Q: What does r2SCAN+rVV10 give for a (100)-oriented surface of MnAu6Ag2 in C2/m, no. 12 (8.6 Å slab)?
A: The D(E) averaged from about 0.2 eV below to about 0.2 eV above EF is 0.280 states/eV per atom and the largest on-site spin moment is 4.436 μB.

Task: estimate the DFT-LDA result for Ge3Se4 in C2/m, no. 12.
Answer: D(E) averaged from about 0.2 eV below to about 0.2 eV above EF 0.343 states/eV per atom

Task: estimate the HSE06+D3 result for a two-dimensional crystal of ordered ZrSe1.5Te0.5 in Cm, no. 8 (1-layer).
Answer: cleavage energy Ecl 0.24 J/m2

Q: What does HSE12 give for a (110)-oriented surface of Ti3Ru2 in P4/mmm, no. 123 (6.5 Å slab) (remark: doubtful: it includes the strain energy of another functional's geometry)?
A: The γ_surf is 2.80 J/m2.

Q: What does DD-RSH-CAM give for Cu2Ga4P2SeS3 in C2, no. 5?
A: The calculated band-gap energy is 1.81 eV.

Q: What does DFT (PBEsol) give for TaO in Pm-3m?
A: The formation energy is -2.07 eV atom⁻¹.

Q: What does HSE06 hybrid DFT give for the neutral V_Te defect (site 1 of 4) in a sheet of ReTe2 (36-atom host supercell)?
A: The separation of the outermost nuclei along the surface normal is 4.267 Å, the average outward displacement of the defect's nearest neighbors is -0.013 Å and the largest displacement magnitude among host-lattice atoms is 0.186 Å.

Task: estimate the rev-vdW-DF2 result for the (11-20) surface of PtAg2Cu4 in R3m (6.8 Å film).
Answer: D(E) averaged from about 0.2 eV below to about 0.2 eV above EF 0.423 states/eV per atom

Q: What does MEAM (force field) give for a (100)-oriented surface of Co3Ni in Pmmn, no. 59 (4.0 Å slab)?
A: The γ_surf is 1.75 J/m2.

Q: What does r2SCAN meta-GGA give for a (001)-oriented surface of V3B3C in Cmcm, no. 63 (5.9 Å slab)?
A: The work function Φ is 4.60 eV.

Task: estimate the HSE06 hybrid DFT result for the neutral Ba_i defect in Ba2Au in I4/mmm, no. 139 (27-atom host supercell).
Answer: D(E) averaged from about 0.4 eV below to about 0.4 eV above EF 0.777 states/eV per atom

Q: What does r2SCAN+SOC give for a (0001)-oriented surface of K2NbCl6 in P-3m1, no. 164 (11.3 Å slab)?
A: The D(E) averaged from about 0.2 eV below to about 0.2 eV above EF is 1.077 states/eV per atom.